{"formula": "Zr2Ta3Nb3O12", "sg": "P1", "xc": "MS1", "hole effective mass (harmonic mean over directions) [m0]": 2.437, "mixing energy relative to ZrNb3O6 and ZrTa3O6 in the R-3 structure [meV per atom]": -3.238}
{"formula": "ScAl5N6", "sg": "P-4m2", "xc": "MS1", "computed minimum direct energy gap [eV]": 3.168}
{"formula": "hexagonal intermetallic BaNi3Li2", "sg": "P6/mmm", "xc": "MACE-MPA-0 (machine-learned potential)", "G_VRH [GPa]": 22.59, "Hill-averaged Young's modulus [GPa]": 59.88, "C11 [GPa]": 98.28, "C12 [GPa]": 51.52, "C13 [GPa]": 28.06, "C33 [GPa]": 104.3}
{"formula": "rhombohedral magnesium scandium selenide (MgScSe2)", "sg": "R-3m", "xc": "PET-OMat-S (machine-learned potential)", "mean atomic volume [Å3/atom]": 20.8}
{"formula": "Mg3Au2Ag3", "sg": "P-62m", "xc": "SevenNet-0 (machine-learned potential)", "mean atomic volume [Å3/atom]": 19.0}
{"formula": "tetragonal ordered HfTa0.5Nb0.5C2", "sg": "I4/mmm", "xc": "DFT (LDA)", "remark": "doubtful: it includes the strain energy of another functional's geometry", "formation energy from the elements [eV atom⁻¹]": -0.84}
{"formula": "tetragonal ordered PbS0.25Se0.5Te0.25", "sg": "P-4m2", "xc": "hybrid DFT (HSE06)", "computed minimum direct energy gap [eV]": 1.013, "hole effective mass (harmonic mean over directions) [m0]": 0.499}
{"formula": "tetragonal lanthanum molybdenum gallium carbide (LaMo2Ga2C)", "sg": "P4/mmm", "case": "cell parameters taken from LaMo2Si2C", "xc": "HSE12s", "computed bandgap [eV]": 0.00}
{"formula": "tetragonal intermetallic WZnAl2", "sg": "I-4m2", "case": "under 15 GPa", "xc": "LDA+SOC", "density of states N(E) averaged over approximately EF ± 0.2 eV [states/eV per atom]": 0.117}
{"formula": "ScZnCoGa", "sg": "F-43m", "xc": "hybrid DFT (HSE06)", "C44 [GPa]": 59.90, "Poisson's ratio (Hill)": 0.404, "longitudinal wave velocity of the polycrystalline aggregate [km/s]": 4.761, "vt (polycrystal) [km/s]": 1.907, "Debye temperature from elastic constants [K]": 264.4}
{"formula": "2H-MoTe2", "sg": "P63/mmc", "case": "+1.2% shear strain between [11-20] and [0001]", "xc": "rVV10", "lowest optical phonon frequency at Γ (imaginary shown as negative) [cm⁻¹]": 22.51}
{"formula": "tetragonal potassium lithium zinc selenide (KLiZnSe2)", "sg": "I-4m2", "case": "cell parameters taken from KLiZnS2", "xc": "PBE0", "computed minimum direct energy gap [eV]": 3.937}
{"formula": "cubic diamond (C)", "case": "(110) plane strained biaxially by +3%, remaining dimensions unchanged", "xc": "DFT-PBEsol", "computed minimum direct energy gap [eV]": 4.824, "experiment": "unstrained C (diamond, Fd-3m): smallest direct gap = 7.02 eV (single crystal, 295 K, type IIb, optical)"}
{"formula": "rhombohedral ordered AsSbS1.5Se1.5", "sg": "R3m", "xc": "DD-RSH-CAM", "computed minimum direct energy gap [eV]": 0.682}
{"formula": "trigonal rubidium lithium zinc telluride (RbLiZnTe2)", "sg": "P3m1", "xc": "DFT (r2SCAN)", "remark": "without LO-TO splitting", "highest-frequency Γ mode without LO–TO splitting [cm⁻¹]": 329}
{"formula": "B27 TiSi", "case": "+2.25% shear deformation between [100] and [010]", "xc": "CHGNet 0.3.0 (machine-learned potential)", "strain-induced change in total energy [meV per atom]": 1.338, "shearing stress [GPa]": 1.377}